## SrMg6Zn4 (space group P-6m2)
MACE-MPA-0 (machine-learned potential) results
elastic modulus C44: 26.88 GPa
νH: 0.269
polycrystalline longitudinal sound velocity: 4.375 km/s
transverse elastic wave velocity in the polycrystal: 2.458 km/s
Debye temperature (elastic): 292.6 K